Simulation summary

According to r2SCAN meta-GGA, the (100) surface of Sc₄InN₅ in C2/m (film thickness 9.2 Å) has a surface energy γ of 3.4 J m⁻².
At the MACE-MPA-0 (machine-learned potential) level, the (101̄0) surface of MnZnTe₂ in P3̄m1 (film thickness 14.2 Å) shows a surface energy γ of 0.2 J m⁻².
According to DFT (PBE), the (100) surface of Hf₃CN₂ in C2/m (film thickness 4.9 Å) has a surface energy γ of 3.5 J m⁻².
According to PET-OMat-S (machine-learned potential), the (112̄0) surface of PdNi in P6̄m2 (film thickness 8.1 Å) has a surface energy γ of 1.6 J m⁻².